First-principles data

With r2SCAN, we obtain for KH4F5 (I41/a) a highest longitudinal-optic (LO) polar mode frequency of 3160 cm-1.
Calculations on AgBiMo4O14 (I4) with r2SCAN (remark: has imaginary modes) yield a highest longitudinal-optic (LO) polar mode frequency of 988 cm-1.
Calculations on RbNa2AuO2 (Pnnm) with r2SCAN yield a highest longitudinal-optic (LO) polar mode frequency of 624 cm-1.
With r2SCAN+U and HSE06, we obtain for Cs2VO(P2O7) (Pnma) a highest longitudinal-optic (LO) polar mode frequency of 1259 cm-1.
Calculations on Sc4N2S3 (C2/m) with r2SCAN yield a highest longitudinal-optic (LO) polar mode frequency of 795 cm-1.
Calculations on Si-wadeite (potassium tetrasilicate) with r2SCAN yield a highest longitudinal-optic (LO) polar mode frequency of 1167 cm-1.
Calculations on B1 cesium fluoride with r2SCAN yield a highest longitudinal-optic (LO) polar mode frequency of 238 cm-1. In the lab, it shows a zone-centre LO phonon of 245 cm⁻¹ (rock salt).
With r2SCAN and r2SCAN+rVV10, we obtain for monoclinic potassium hexachlorostannate(IV) a highest longitudinal-optic (LO) polar mode frequency of 334 cm-1.
Calculations on barium cobalt vanadate (R-3) with r2SCAN+U and HSE06 yield a highest longitudinal-optic (LO) polar mode frequency of 965 cm-1.
With r2SCAN and r2SCAN+rVV10, we obtain for InAsSe (Pnma) a highest longitudinal-optic (LO) polar mode frequency of 245 cm-1.
With r2SCAN+U and HSE06, we obtain for Cu2MnO5 (P-1) a highest longitudinal-optic (LO) polar mode frequency of 943 cm-1.
Calculations on CsVP2S7 (C2) with r2SCAN and HSE06 yield a highest longitudinal-optic (LO) polar mode frequency of 625 cm-1.
Calculations on Sr4As2O (I4/mmm) with r2SCAN and r2SCAN+rVV10 yield a highest longitudinal-optic (LO) polar mode frequency of 404 cm-1.
With r2SCAN and HSE06, we obtain for GdBiO3 (Cm) a highest longitudinal-optic (LO) polar mode frequency of 632 cm-1.
Calculations on MgHgSe2 (P3m1) with r2SCAN and r2SCAN+rVV10 yield a highest longitudinal-optic (LO) polar mode frequency of 308 cm-1.
With r2SCAN, we obtain for α-sodium molybdate a highest longitudinal-optic (LO) polar mode frequency of 916 cm-1.
Calculations on fergusonite ytterbium niobate with r2SCAN and HSE06 yield a highest longitudinal-optic (LO) polar mode frequency of 856 cm-1.
With r2SCAN and r2SCAN+rVV10, we obtain for Ag2AlSbTe4 (I-4) a highest longitudinal-optic (LO) polar mode frequency of 300 cm-1.
Calculations on Ba(BF4)F (Pmn21) with r2SCAN (remark: has imaginary modes) yield a highest longitudinal-optic (LO) polar mode frequency of 1245 cm-1.
Calculations on In6IrO12 (R-3) with r2SCAN and HSE06 yield a highest longitudinal-optic (LO) polar mode frequency of 695 cm-1.
With r2SCAN and r2SCAN+rVV10, we obtain for Sr2YAlTe5 (Cmc21) a highest longitudinal-optic (LO) polar mode frequency of 363 cm-1.
Calculations on AgRhF6 (P21/c) with PBEsol+U yield a highest longitudinal-optic (LO) polar mode frequency of 659 cm-1.
With r2SCAN and r2SCAN+rVV10, we obtain for SnGe2F6 (C2/c) a highest longitudinal-optic (LO) polar mode frequency of 580 cm-1.
With r2SCAN and HSE06, we obtain for RbYbO2 (R-3m) a highest longitudinal-optic (LO) polar mode frequency of 509 cm-1.